First-principles data

formula  symmetry  system  theory  remark  result
Si(110), with one H on each top Si atom  -  reaction Si-H* + InMe3 → Si-InMe2* + CH4 (ligand exchange on a hydrogen-ended surface), 1.25 nm² cell  r2SCAN+rVV10  its k-points omit Γ, so the gap may be too wide  slab LUMO energy relative to vacuum after the reaction step (any gaseous product removed) -3.14 eV
HfO2  Pca21  Al on Hf's site next to interstitial H, charge -1, spin 1/2, about C1 symmetry, nucleus: Hf with 7 O at 2.05 to 2.23 Å, 3.44 Å from the atom with the most spin  r2SCAN on HSE06 geometries  hardly checked against measurements for such a metal; this charge is never the stable one; the electron may be partly the host's own; the orbital term is left out, and may be large; the isotropic part lacks core polarization  ¹⁷⁷Hf isotropic hyperfine parameter a_iso 28.3 MHz; ¹⁷⁷Hf dipolar HFC A_dip (A∥ = A_iso + 2A_dip) -0.89 MHz
H_i in a-In-W-O (In:W = 14:1)  -  156-atom supercell, sample 6  HSE06 (relaxed in HSE06) + transition-state theory with r2SCAN prefactors  a learned potential made the glass; the activation energy is too high, to judge by measurements on In-Ga-Zn oxides; the highest saddle's energy is only estimated  diffusion activation energy of the defect (charge state +1, 100–400 °C) 1.43 eV; log D0 (base 10, D0 in cm²/s) from the Arrhenius relation D = D0 exp(-Ea/kT), q = +1, 100 to 400 °C -1.6
gaseous InMe2I  -  name: iododimethylindium  G0W0@ωB97X-D3(BJ)//ωB97X-D3(BJ)  not checked against measurements  binding energy of occupied level 8 counted down from the HOMO, degenerate levels counted once 22.0 eV; binding energy of occupied level 9 counted down from the HOMO, degenerate levels counted once 24.7 eV
isolated Y adatom on H-covered Ru(0001) (1 ML H, fcc sites)  -  -  r2SCAN+rVV10  this method missed its lab check on metal adatoms; one such structure, met by chance  atomic adsorption energy with respect to the isolated atom, once incorporated into or reconstructing the surface -5.101 eV
clean Ge(001)-2×1  -  reaction P(SiH3)3(g) → P(SiH3)2* + SiH3* (dissociative adsorption; the two halves go to facing atoms of two dimer rows) at whichever two nearby dimer atoms give the lowest path (bare Ge and bare Ge), 2.56 nm² cell  r2SCAN+rVV10  -  interatomic distance of the newly created P-Ge bond in the reaction product 2.36 Å; interatomic distance of the newly created Si-Ge bond in the reaction product 2.39 Å
amorphous gallium zinc oxide with an atomic Ga:Zn ratio of 1:5  -  O atom (bonded to 1 Ga and 3 Zn; 3.69 Å from the defect) at an O vacancy holding two H (charge +2; as one H on metal and a hydroxyl; the missing O was bonded to 1 Ga and 3 Zn; nearest metals Ga at 1.7 Å, Zn at 2.1 Å, Zn at 2.1 Å, Zn at 2.3 Å and Zn at 3.4 Å)  LAK on r2SCAN geometries  such values missed their lab check; a learned potential made the glass  ¹⁷O quadrupole coupling constant (C_Q) 2.24 MHz
(110) face of In0.5Ga0.5As with no preadsorbed species  -  etch step COF2(g) → COF (on 1 As) + F (on 1 In) (COF2 breaking its C-F bond), in-plane cell area of 1.46 nm²  HSE06-D3(BJ)//r2SCAN+rVV10  not checked against measurements; the alloy is an ordered stand-in  ΔE (separated reactants → product) -0.66 eV